compound, symmetry, theory, remark, result
orthorhombic ordered Sc0.25In0.5Al0.25N, #65, WC, doubtful, hole effective mass mh* harmonically averaged over directions 0.453 mₑ
orthorhombic BaGe2O3, #74, LAK, -, hole effective mass mh* harmonically averaged over directions 0.513 mₑ
tetragonal CuNa2RbO2, #139, optB88-vdW, doubtful, hole effective mass mh* harmonically averaged over directions 2.613 mₑ
monoclinic MgNb2O6 (magnesium niobate), #12, MS0, -, hole effective mass mh* harmonically averaged over directions 2.468 mₑ
orthorhombic ordered GaAs0.8Sb0.2, #44, r2SCAN+D3(BJ)-ATM, -, hole effective mass mh* harmonically averaged over directions 0.113 mₑ
orthorhombic Bi2ZnCaBa, #36, r²SCAN, -, hole effective mass mh* harmonically averaged over directions 0.196 mₑ
Rb2Na2HfS4, C222, r²SCAN, -, hole effective mass mh* harmonically averaged over directions 1.744 mₑ
trigonal Rh3P3ICl5, #157, r2SCAN+D3(BJ), doubtful, hole effective mass mh* harmonically averaged over directions 1.212 mₑ
rhombohedral Zn2Pb3SeTe4, #160, optB88-vdW, -, hole effective mass mh* harmonically averaged over directions 0.416 mₑ
tetragonal CuAg2SbS4, #82, TASK, -, hole effective mass mh* harmonically averaged over directions 0.355 mₑ
rhombohedral ordered Mg0.4Zn0.6S0.6Te0.4, #160, PBEsol+U, -, hole effective mass mh* harmonically averaged over directions 0.321 mₑ
monoclinic ZrLiNaSe3, #12, LDA, -, hole effective mass mh* harmonically averaged over directions 0.399 mₑ
rhombohedral Zn2HgPbS4, #160, r²SCAN, -, hole effective mass mh* harmonically averaged over directions 0.563 mₑ
hexagonal TiSiO4 (titanium orthosilicate), #186, r²SCAN, doubtful, hole effective mass mh* harmonically averaged over directions 1.875 mₑ
tetragonal Sr4PBiO, #107, AM05, doubtful, hole effective mass mh* harmonically averaged over directions 0.281 mₑ
trigonal ZrGe2O6, #162, r²SCAN, -, hole effective mass mh* harmonically averaged over directions 1.921 mₑ; G_VRH 126.0 GPa; aggregate Young's modulus Y (VRH) 320.7 GPa; C11 423.3 GPa; C12 169.4 GPa
monoclinic ordered Na0.5Li0.5RbS, #5, LDA, doubtful, hole effective mass mh* harmonically averaged over directions 1.068 mₑ
monoclinic Al2Se5, #12, r2SCAN+D3(BJ), -, hole effective mass mh* harmonically averaged over directions 0.815 mₑ
tetragonal Zn2SbBr, #122, optPBE-vdW, doubtful, hole effective mass mh* harmonically averaged over directions 3.194 mₑ
monoclinic ScAsSe3, #11, TASK, -, hole effective mass mh* harmonically averaged over directions 0.362 mₑ
Ca6S5Te, C2/m, r²SCAN, -, hole effective mass mh* harmonically averaged over directions 0.536 mₑ
orthorhombic Al2BaSe4, #40, LDA, -, hole effective mass mh* harmonically averaged over directions 0.583 mₑ
monoclinic SnZnSbP, #9, HSE06, -, hole effective mass mh* harmonically averaged over directions 0.125 mₑ; ΔH_mix relative to ZnSnP2 (I-42d) and ZnSnSb2 (I-42d) 27.42 meV atom⁻¹
trigonal ordered Hg0.25Mg0.75S0.5Te0.5, #156, LDA, -, hole effective mass mh* harmonically averaged over directions 0.220 mₑ
orthorhombic ZnPb3Se4, #38, vdW-DF2, -, hole effective mass mh* harmonically averaged over directions 0.336 mₑ
rhombohedral Pb3SnS8, #148, r²SCAN, -, hole effective mass mh* harmonically averaged over directions 0.201 mₑ
rhombohedral CdSrO2, #166, mTASK, doubtful, hole effective mass mh* harmonically averaged over directions 1.034 mₑ
monoclinic Be2RbF5, #5, r2SCAN+D4, doubtful, hole effective mass mh* harmonically averaged over directions 4.696 mₑ
Ba2MgS3, Immm, SOGGA11, doubtful, hole effective mass mh* harmonically averaged over directions 0.704 mₑ
tetragonal MgCaSe2, #123, vdW-DF-C09, -, hole effective mass mh* harmonically averaged over directions 0.325 mₑ; relative energy vs. the R-3m polymorph 35.87 meV atom⁻¹
trigonal PbLaKF6, #143, PBEsol, -, hole effective mass mh* harmonically averaged over directions 2.523 mₑ; G_VRH 24.75 GPa; aggregate Young's modulus Y (VRH) 64.88 GPa; C11 90.99 GPa; C12 48.35 GPa
monoclinic HgBa2O2Cl2, #12, LDA, doubtful, hole effective mass mh* harmonically averaged over directions 2.805 mₑ